Computed values

With rMS-RPBEl, we obtain for ordered Sn0.375Ge0.625S0.25Se0.5Te0.25 [I4mm, No. 107] (remark: doubtful: it includes the strain energy of another functional's geometry) a Sn4SSe2Te–Ge4SSe2Te mixing energy (P4mm endmembers as reference) of -5.849 meV atom⁻¹. Calculations on Sn7GeS2Se4Te2 [I4mm] with HSE (remark: doubtful: it includes the strain energy of another functional's geometry) yield a Sn4SSe2Te–Ge4SSe2Te mixing energy (P4mm endmembers as reference) of -1.330 meV atom⁻¹.